{"compound": "Mo-O bond breaking by OH⁻(aq) in MoO₃ modeled as a MoO₂(OH)-OMoO₂OH cluster", "system": "microsolvated by 4 additional H2O, c(etchant) = 1 mol/L, bond hydrolysis", "method": "r2SCAN-D4/SMD//B3LYP-D4", "remark": "this method missed its lab check; the metal has fewer neighbors than in many solids, so may react far more easily than its film; the metal may hold too few waters; ωB97M-V's barriers on metals are below measured ones; forms with a further bridge, which can be much lower, were left out", "overall free-energy barrier ΔG‡ (25 °C, largest climb from the reactants or any earlier minimum) [kJ/mol]": 48.8, "lg(k/s⁻¹) per bond from Eyring theory at 25 °C and c(etchant) = 1 mol/L": 4.3}
{"compound": "acid-hydrolytic rupture of the Si–N linkage of SiF₃-N(SiH₃)₂ (a molecular model of silicon nitride) by H₃O⁺ in aqueous media", "system": "microsolvated by 6 extra waters, 1 mol/L etchant, associative route", "method": "r2SCAN-D4/SMD//B3LYP-D4", "remark": "this method missed its lab check; probably too high, as the hydronium must stay beside the bond; ωB97M-V's Si-N barriers are far below those from measured etch rates", "overall free-energy barrier ΔG‡ (25 °C, largest climb from the reactants or any earlier minimum) [kJ/mol]": 37.5, "lg(k/s⁻¹) per bond from Eyring theory at 25 °C and c(etchant) = 1 mol/L": 6.2}
{"compound": "Si–N bond cleavage in the silicon nitride cluster model Si(NH₂)₂(OH)-N(SiH₃)₂ by HF with H₃PO₄ in aqueous solution", "system": "1 M pre-complexed etchant, +3 explicit H2O, associative route", "method": "r2SCAN-D4/SMD//B3LYP-D4", "remark": "this method missed its lab check; probably overstates the barrier, as another protonated group would leave first; ωB97M-V's Si-N barriers are far below those from measured etch rates", "overall free-energy barrier ΔG‡ (25 °C, largest climb from the reactants or any earlier minimum) [kJ/mol]": 45.3, "log10 of the pseudo-first-order Eyring rate constant per bond in s⁻¹ at 25 °C and 1 mol/L preassociated etchant": 4.9}
{"compound": "aqueous HF₂⁻ scission of the Si-O bond of Si(OH)₂-O within the cyclic cluster Si(OH)₂O(SiH₂O)₄, a SiO₂ model", "system": "microsolvated by 3 extra waters, 1 mol/L etchant, associative route", "method": "ωB97M-V/SMD//B3LYP-D4", "remark": "this method missed its lab check; rough, as its top isn't a saddle", "overall free-energy barrier ΔG‡ (25 °C, largest climb from the reactants or any earlier minimum) [kJ/mol]": 38.7, "lg(k/s⁻¹) per bond from Eyring theory at 25 °C and c(etchant) = 1 mol/L": 6.0, "dilute-limit log k at 25 °C (k = second-order Eyring rate constant per bond in M⁻¹ s⁻¹)": 6.0}
{"compound": "reaction in water of the H₂F₃⁻ anion with the silicon nitride model compound Si(NH₂)₂(OH)-N(SiH₃)₂ to break the Si–N bond", "system": "3 additional explicit H₂O, etchant at 1 mol L⁻¹, alternative pathway (associative) rather than the lowest found", "method": "PBE0-D3(BJ)/SMD//B3LYP-D4", "remark": "this method missed its lab check; the vibrations don't confirm a saddle; ωB97M-V's Si-N barriers are far below those from measured etch rates", "overall free-energy barrier ΔG‡ (25 °C, largest climb from the reactants or any earlier minimum) [kJ/mol]": 76.9}
{"compound": "GeF₃-NHGe(OH)₃ + HF reaction in water (Ge–N cleavage, cluster model of an oxidized Ge nitride surface)", "system": "3 additional explicit H₂O, etchant at 1 mol L⁻¹, alternative pathway (associative) rather than the lowest found", "method": "r2SCAN-D4/SMD//B3LYP-D4", "remark": "this method missed its lab check", "overall free-energy barrier ΔG‡ (25 °C, largest climb from the reactants or any earlier minimum) [kJ/mol]": 54.5}
{"compound": "reaction of Si(OH)₃-OPO(OH)₂ (phosphosilicate glass model cluster) with H₂F₃⁻ in water to break the Si–O bond", "system": "microsolvated by 3 extra waters, 1 mol/L etchant, associative route", "method": "LC-ωPBE-D3(BJ)/SMD//B3LYP-D4", "remark": "this method missed its lab check", "overall free-energy barrier ΔG‡ (25 °C, largest climb from the reactants or any earlier minimum) [kJ/mol]": 41.0, "lg(k/s⁻¹) per bond from Eyring theory at 25 °C and c(etchant) = 1 mol/L": 5.6}
{"compound": "the aqueous cleavage of the W-O bond of WO2(OH)-OWO2OH (a cluster model of WO3) by acetic acid", "system": "3 further explicit waters, etchant at 1 mol/L, a path on which the metal first binds the new group", "method": "r2SCAN-D4/SMD//B3LYP-D4", "remark": "this method missed its lab check; the metal has fewer neighbors than in many solids, so may react far more easily than its film; the metal may hold too few waters; ωB97M-V's barriers on metals are below measured ones; forms with a further bridge, which can be much lower, were left out", "overall free-energy barrier ΔG‡ (25 °C, largest climb from the reactants or any earlier minimum) [kJ/mol]": 40.7, "lg(k/s⁻¹) per bond from Eyring theory at 25 °C and c(etchant) = 1 mol/L": 5.7}
{"compound": "the aqueous oxidation of the Si-Si bond of Si(SiH3)F2-SiH3 (a cluster model of silicon) by HO2⁻", "system": "1 further explicit water, etchant at 1 mol/L, multistep oxidation", "method": "ωB97M-V/C-PCM//B3LYP-D4", "remark": "this method missed its lab check; with so few waters the barrier may be far off", "overall free-energy barrier ΔG‡ (25 °C, largest climb from the reactants or any earlier minimum) [kJ/mol]": 27.6, "lg(k/s⁻¹) per bond from Eyring theory at 25 °C and c(etchant) = 1 mol/L": 8.0}
{"compound": "aqueous-phase rupture of the Ti–O linkage in Ti(OH)₃-OTi(OH)₃, a cluster mimicking TiO₂, by a pair of HF molecules", "system": "3 additional explicit water molecules, 1 M preassociated etchant, incoming ligand binds to the metal first", "method": "ωB97M-V/SMD//B3LYP-D4", "remark": "this method missed its lab check; the metal has fewer neighbors than in many solids, so may react far more easily than its film; the metal may hold too few waters; ωB97M-V's barriers on metals are below measured ones; forms with a further bridge, which can be much lower, were left out", "overall free-energy barrier ΔG‡ (25 °C, largest climb from the reactants or any earlier minimum) [kJ/mol]": 46.4, "log10 of the pseudo-first-order Eyring rate constant per bond in s⁻¹ at 25 °C and 1 mol/L preassociated etchant": 4.7}
{"compound": "Si(OH)₃-Si(SiH₃)₃ + CH3CO3H reaction (aqueous Si-Si oxidation, cluster model of Si)", "system": "extra explicit H2O: 3, etchant: 1 mol/L, reaction type: multistep oxidation", "method": "LC-ωPBE-D3(BJ)/SMD//B3LYP-D4", "remark": "this method missed its lab check", "overall free-energy barrier ΔG‡ (25 °C, largest climb from the reactants or any earlier minimum) [kJ/mol]": 84.3, "lg(k/s⁻¹) per bond from Eyring theory at 25 °C and c(etchant) = 1 mol/L": -2.0}
{"compound": "the aqueous cleavage of the Si-O bond of Si(OSi(OH)3)F2-OSi(OH)3 (a cluster model of SiO2) by HF2⁻", "system": "3 further explicit waters, etchant at 1 mol/L, associative path", "method": "LC-ωPBE-D3(BJ)/SMD//B3LYP-D4", "remark": "this method missed its lab check", "overall free-energy barrier ΔG‡ (25 °C, largest climb from the reactants or any earlier minimum) [kJ/mol]": 27.1, "lg(k/s⁻¹) per bond from Eyring theory at 25 °C and c(etchant) = 1 mol/L": 8.0}
{"compound": "aqueous oxidation of the Si-C bond in Si(OH)F₂-CH₂SiH₃, a cluster model of SiC or SiCO, by the HO₂⁻ anion", "system": "extra explicit H2O: 3, etchant: 1 mol/L, reaction type: multistep oxidation", "method": "ωB97M-V/SMD//B3LYP-D4", "remark": "this method missed its lab check; B3LYP-D4 and ωB97M-V disagree, so the saddle may be misplaced; probably too high, as this functional overestimates saddles with a long O-O bond", "Gibbs free energy of activation ΔG‡ at 25 °C for the greatest climb from the reactants or any previously reached minimum (whether or not on the path) [kJ/mol]": 121.7, "lg(k/s⁻¹) per bond from Eyring theory at 25 °C and c(etchant) = 1 mol/L": -8.5, "dilute-limit log k at 25 °C (k = second-order Eyring rate constant per bond in M⁻¹ s⁻¹)": -2.8}
{"compound": "aqueous-phase scission of the tungsten–oxygen bond in WO₂(OH)-OWO₂OH (a molecular model for WO₃) by HF", "system": "1 supplementary explicit water, [etchant] 1 mol/L, the new group coordinating to the metal as the first step", "method": "LC-ωPBE-D3(BJ)/SMD//B3LYP-D4", "remark": "this method missed its lab check; the vibrations don't confirm a saddle; the metal has fewer neighbors than in many solids, so may react far more easily than its film; the metal may hold too few waters; ωB97M-V's barriers on metals are below measured ones; forms with a further bridge, which can be much lower, were left out", "overall free-energy barrier ΔG‡ (25 °C, largest climb from the reactants or any earlier minimum) [kJ/mol]": 51.7, "lg(k/s⁻¹) per bond from Eyring theory at 25 °C and c(etchant) = 1 mol/L": 3.7}
{"compound": "aqueous-phase scission of the tantalum–oxygen bond in TaO(OH)₂-OTaO(OH)₂ (a molecular model for Ta₂O₅) by H₃PO₄", "system": "explicit solvation by 6 extra H2O, etchant conc. 1 M, alternate mechanism to the lowest found, via initial addition of the new ligand to the metal", "method": "ωB97M-V/SMD//B3LYP-D4", "remark": "this method missed its lab check; the metal has fewer neighbors than in many solids, so may react far more easily than its film; the metal may hold too few waters; ωB97M-V's barriers on metals are below measured ones; forms with a further bridge, which can be much lower, were left out", "overall free-energy barrier ΔG‡ (25 °C, largest climb from the reactants or any earlier minimum) [kJ/mol]": 69.1}
{"compound": "aqueous InF₂(H₂O)-OIn(OH)₂(H₂O) + HF + H₃O⁺ reaction (In–O cleavage, In₂O₃ cluster model)", "system": "1 M preassembled etchant plus 3 more explicit water molecules, initial binding of the incoming ligand at the metal, not the lowest channel identified", "method": "ωB97M-V/C-PCM//B3LYP-D4", "remark": "this method missed its lab check; the metal has fewer neighbors than in many solids, so may react far more easily than its film; the metal may hold too few waters; ωB97M-V's barriers on metals are below measured ones; forms with a further bridge, which can be much lower, were left out", "overall free-energy barrier ΔG‡ (25 °C, largest climb from the reactants or any earlier minimum) [kJ/mol]": 59.2}
{"compound": "aqueous cleavage of the Si-Si bond of SiF3-SiH2PH2 (a cluster model of phosphorus-doped silicon) by HF", "system": "microsolvated by 3 extra waters, 1 mol/L etchant, associative route", "method": "PBE0-D3(BJ)/SMD//B3LYP-D4", "remark": "this method missed its lab check", "overall free-energy barrier ΔG‡ (25 °C, largest climb from the reactants or any earlier minimum) [kJ/mol]": 111.3, "lg(k/s⁻¹) per bond from Eyring theory at 25 °C and c(etchant) = 1 mol/L": -6.7}
{"compound": "HF₂⁻-induced rupture of the Ge–Ge bond in the model germanium cluster Ge(GeH₃)₃-GeH₃ in water with NH₄⁺ present", "system": "extra explicit H2O: 3, etchant: 1 mol/L, preassociated, pathway: direct, no adduct", "method": "LC-ωPBE-D3(BJ)/SMD//B3LYP-D4", "remark": "this method missed its lab check; ωB97M-V's barriers for Ge and SiGe are far above those from measured etch rates", "overall free-energy barrier ΔG‡ (25 °C, largest climb from the reactants or any earlier minimum) [kJ/mol]": 184.7, "log10 of the pseudo-first-order Eyring rate constant per bond in s⁻¹ at 25 °C and 1 mol/L preassociated etchant": -19.6}
{"compound": "splitting of Zn(OH)(H₂O)₂-OIn(OH)₂(H₂O) at the Zn-O linkage by aqueous H₃PO₄ etchant (cluster model for IGZO, ITO and other In, Ga, Zn or Sn oxides)", "system": "pathway with the entering group first bound to the metal, at 1 M etchant with 3 more explicit waters", "method": "LC-ωPBE-D3(BJ)/SMD//B3LYP-D4", "remark": "this method missed its lab check; a lower path may exist; the metal has fewer neighbors than in many solids, so may react far more easily than its film; the metal may hold too few waters; ωB97M-V's barriers on metals are below measured ones; forms with a further bridge, which can be much lower, were left out", "overall free-energy barrier ΔG‡ (25 °C, largest climb from the reactants or any earlier minimum) [kJ/mol]": 33.2, "lg(k/s⁻¹) per bond from Eyring theory at 25 °C and c(etchant) = 1 mol/L": 7.0}
{"compound": "aqueous Al(OH)F(H₂O)-OAl(OH)₂(H₂O) + HF + H₃O⁺ reaction (Al–O cleavage, Al₂O₃ cluster model)", "system": "3 additional explicit water molecules, 1 M preassociated etchant, incoming ligand binds to the metal first", "method": "PBE0-D3(BJ)/SMD//B3LYP-D4", "remark": "this method missed its lab check; the metal has fewer neighbors than in many solids, so may react far more easily than its film; the metal may hold too few waters; ωB97M-V's barriers on metals are below measured ones; forms with a further bridge, which can be much lower, were left out", "overall free-energy barrier ΔG‡ (25 °C, largest climb from the reactants or any earlier minimum) [kJ/mol]": 29.7, "log10 of the pseudo-first-order Eyring rate constant per bond in s⁻¹ at 25 °C and 1 mol/L preassociated etchant": 7.6}
{"compound": "aqueous cleavage of the Mo-O bond of MoO₂(OH)-OMoO₂OH (a cluster model of MoO₃) by oxalic acid", "system": "pathway with the entering group first bound to the metal, at 1 M etchant with 3 more explicit waters", "method": "r2SCAN-D4/SMD//B3LYP-D4", "remark": "this method missed its lab check; rough, as its top isn't a saddle; the metal has fewer neighbors than in many solids, so may react far more easily than its film; the metal may hold too few waters; ωB97M-V's barriers on metals are below measured ones; forms with a further bridge, which can be much lower, were left out", "overall free-energy barrier ΔG‡ (25 °C, largest climb from the reactants or any earlier minimum) [kJ/mol]": 34.4, "lg(k/s⁻¹) per bond from Eyring theory at 25 °C and c(etchant) = 1 mol/L": 6.8}
{"compound": "the aqueous cleavage of the Si-Ge bond of SiH2(GeH3)-GeH3 (a cluster model of SiGe) by OH⁻", "system": "4 further explicit waters, etchant at 1 mol/L, an alternative to the lowest path found, direct path with no adduct", "method": "PBE0-D3(BJ)/SMD//B3LYP-D4", "remark": "this method missed its lab check; ωB97M-V's barriers for Ge and SiGe are far above those from measured etch rates", "overall free-energy barrier ΔG‡ (25 °C, largest climb from the reactants or any earlier minimum) [kJ/mol]": 60.1}
{"compound": "the aqueous cleavage of the Si-As bond of SiF3-AsH2 (a cluster model of arsenic-doped silicon) by OH⁻", "system": "3 further explicit waters, etchant at 1 mol/L, associative path", "method": "LC-ωPBE-D3(BJ)/SMD//B3LYP-D4", "remark": "this method missed its lab check", "overall free-energy barrier ΔG‡ (25 °C, largest climb from the reactants or any earlier minimum) [kJ/mol]": 54.8, "lg(k/s⁻¹) per bond from Eyring theory at 25 °C and c(etchant) = 1 mol/L": 3.2}
{"compound": "B–N bond rupture of B(NH₂)(OH)–NHB(NH₂)₂, a boron nitride cluster model, by water-solvated H₃PO₄", "system": "3 additional explicit H₂O, etchant at 1 mol L⁻¹, alternative pathway (associative) rather than the lowest found", "method": "ωB97M-V/C-PCM//B3LYP-D4", "remark": "this method missed its lab check", "overall free-energy barrier ΔG‡ (25 °C, largest climb from the reactants or any earlier minimum) [kJ/mol]": 49.7}
{"compound": "H₃PO₄-facilitated reaction of water with Si(OH)₃-H that breaks the Si–H bond in aqueous solution", "system": "microsolvated by 3 extra waters, 1 mol/L etchant, associative route", "method": "PBE0-D3(BJ)/SMD//B3LYP-D4", "remark": "this method missed its lab check", "overall free-energy barrier ΔG‡ (25 °C, largest climb from the reactants or any earlier minimum) [kJ/mol]": 93.0, "lg(k/s⁻¹) per bond from Eyring theory at 25 °C and c(etchant) = 1 mol/L": -3.5}
{"compound": "Si cluster model SiH₂(SiH₃)-H undergoing Si-H oxidation by peroxyacetic acid in water", "system": "3 additional explicit waters, etchant concentration 1 mol L⁻¹, via a stepwise oxidation mechanism, not the lowest route located", "method": "ωB97M-V/SMD//B3LYP-D4", "remark": "this method missed its lab check", "overall free-energy barrier ΔG‡ (25 °C, largest climb from the reactants or any earlier minimum) [kJ/mol]": 143.2}
{"compound": "acid hydrolysis of the Si–O bond in the low-k organosilicate cluster model Si(CH₃)(OH)₂-OSiH₃ by aqueous H₃O⁺", "system": "microsolvated by 6 extra waters, 1 mol/L etchant, associative route", "method": "ωB97M-V/SMD//B3LYP-D4", "remark": "this method missed its lab check; probably too high, as the hydronium must stay beside the bond", "overall free-energy barrier ΔG‡ (25 °C, largest climb from the reactants or any earlier minimum) [kJ/mol]": 74.7, "lg(k/s⁻¹) per bond from Eyring theory at 25 °C and c(etchant) = 1 mol/L": -0.3, "dilute-limit log k at 25 °C (k = second-order Eyring rate constant per bond in M⁻¹ s⁻¹)": -0.3}
{"compound": "aqueous cleavage of the Si-O bond of SiF-O at a corner of the prism Si6O9, on the edge between its two triangles, whose other corners bear H (a cluster model of SiO2) by F⁻", "system": "microsolvated by 3 extra waters, 1 mol/L etchant, associative route", "method": "ωB97M-V/C-PCM//B3LYP-D4", "remark": "this method missed its lab check", "overall free-energy barrier ΔG‡ (25 °C, largest climb from the reactants or any earlier minimum) [kJ/mol]": 52.2, "lg(k/s⁻¹) per bond from Eyring theory at 25 °C and c(etchant) = 1 mol/L": 3.6}
{"compound": "hydrolysis of the B-O bond in B(OH)₂-OSi(OH)₃ (a borosilicate glass cluster model) by water in aqueous solution", "system": "associative reaction in pure water with 6 more waters included explicitly", "method": "LC-ωPBE-D3(BJ)/SMD//B3LYP-D4", "remark": "this method missed its lab check", "overall free-energy barrier ΔG‡ (25 °C, largest climb from the reactants or any earlier minimum) [kJ/mol]": 39.2, "decadic logarithm of the Eyring–Polanyi rate per bond in s⁻¹ at 25 °C in neat water": 5.9}
{"compound": "the aqueous cleavage of the Si-H bond of Si(SiH3)(OH)2-H (a cluster model of silicon) by water (helped by NH3)", "system": "3 further explicit waters, etchant at 1 mol/L, an alternative to the lowest path found, associative path", "method": "ωB97M-V/C-PCM//B3LYP-D4", "remark": "this method missed its lab check", "overall free-energy barrier ΔG‡ (25 °C, largest climb from the reactants or any earlier minimum) [kJ/mol]": 73.8}
{"compound": "cleavage of the Si–H bond in the Si(OSiH₃)(SiH₃)₂–H cluster model of native silicon oxide by NH₂O⁻ in aqueous solution", "system": "microsolvated by 3 extra waters, 1 mol/L etchant, associative route", "method": "PBE0-D3(BJ)/SMD//B3LYP-D4", "remark": "this method missed its lab check", "overall free-energy barrier ΔG‡ (25 °C, largest climb from the reactants or any earlier minimum) [kJ/mol]": 62.5, "lg(k/s⁻¹) per bond from Eyring theory at 25 °C and c(etchant) = 1 mol/L": 1.8}
{"compound": "the aqueous cleavage of the Sc-N bond of ScCl2(H2O)-NHSc(OH)2(H2O) (a cluster model of ScN) by H2O2 (keeping its O-O bond)", "system": "3 further explicit waters, etchant at 1 mol/L, an alternative to the lowest path found, a path on which the metal first binds the new group", "method": "PBE0-D3(BJ)/SMD//B3LYP-D4", "remark": "this method missed its lab check; the metal has fewer neighbors than in many solids, so may react far more easily than its film; the metal may hold too few waters; ωB97M-V's barriers on metals are below measured ones; forms with a further bridge, which can be much lower, were left out", "overall free-energy barrier ΔG‡ (25 °C, largest climb from the reactants or any earlier minimum) [kJ/mol]": 52.3}